DFT results

rev-vdW-DF2 gives the band of the bend of OH bonded to Si (mixed with the Si-O stretch of OH bonded to Si; motion of the slab's own bonds; 5 modes per cell) at the reacting site after the step Zr-O-H* + HfCl4 → Zr-O-HfCl3* + HCl (earlier: ZrCl4 binds at O-H and loses Cl as HCl, then H2O replaces the grafted group's Cl with OH, releasing HCl (three times)) on α-cristobalite SiO2(101) with 4.9 single silanols per nm² (1.6 nm² cell) (remark: such values missed their lab check in r2SCAN+rVV10; the product may have lower forms) a harmonic band position averaged over modes with intensities as weights of 887 cm-1.